When a (101) film of CuGa2Te4 (about 10 Å thick (on the ordered crystal's own axes), with S for the outermost Te) is calculated with AM05, the electronic density of states near the Fermi level (within about 0.2 eV) is 0.587 states/eV per atom.

We ran r2SCAN+D3(BJ) on V(Se) (q = 0) (next to 3 Ta) in trigonal WTaS2Se2 (P3m1) (supercell size: 24 atoms) and found that its mean outward relaxation of the nearest neighbours around the defect is 0.168 Å and its maximum atomic displacement in the host lattice is 0.404 Å.

We ran PBEsol on Li substituting for Mg in MgCo2B2 (I4/mmm) (1 in 5) and found that its substitutional energy is 0.60 eV.

We ran rVV10 on a two-dimensional crystal of trigonal SnHf2S6 (P-31m) (layer number N = 1) and found that its E_vac − E_VBM is 6.75 eV.

We ran r²SCAN on V(Nb) (q = 0) (site 2 of 3) in tetragonal Nb3Zr3C2N4 (P4mm) (supercell size: 48 atoms) and found that its electronic density of states near the Fermi level (within about 0.4 eV) is 0.291 states/eV per atom.

We ran SevenNet-0 (machine-learned potential) on hexagonal Ga4Pt6CaSr (P6/mmm) and found that its V/N is 18.7 Å³ per atom.

When Mn(Cu) in orthorhombic CuAg2Co (Pmm2) (x_Mn = 25%) is calculated with HSEsol (remark: doubtful: the cells may be in different spin or electronic states, so their differences needn't come from the stated change), the electronic density of states near the Fermi level (within about 0.4 eV) is 0.272 states/eV per atom, the spin polarisation of the electronic states near the Fermi level is -12.00 % and the net μ_spin per cell is 12.46 μB.

When Si(Ga) in orthorhombic Al2GaScN4 (Cmmm) (sublattice concentration 1/4) is calculated with HSE06 (remark: doubtful: it includes the strain energy of another functional's geometry), the substitutional energy is 0.15 eV.